First-principles data

compound, space group, case, method, remark, result
In2Ga2Se3S, No. 6, -, r2SCAN, doubtful, mean clamped-ion dielectric constant 7.304; static refractive index n(0) averaged over directions 2.703
CdHgZn2Se4, Cm, "+2% uniaxial strain along [100], other dimensions held", HSE06, -, lowest optical-branch frequency at the BZ center (negative for an imaginary mode) 30.40 cm⁻¹
YRu2Sb2, No. 139, -, PBEsol, -, formation energy per atom -0.39 eV/atom
ScNaTe2, P-421m, -, MS-B86bl, -, formation energy per atom -1.11 eV/atom